{"compound": "otherwise bare AlN(10-10)", "system": "reaction GeH4(g) + NH2* → NH(GeH3)* + H2(g) (exchange with a surface group; the molecule's Ge atom gives one of its own H atoms to the leaving group, and takes the surface's) at a surface Al atom, H on an adjacent N, 1.23 nm² surface cell", "method": "r2SCAN+rVV10", "remark": "the reference surface relaxed to a lower form; the surface rearranged as it relaxed", "Ge-N bond length of the newly formed bond in the product [Å]": 1.82, "Ge-H bond length of the newly formed bond in the product [Å]": 1.53}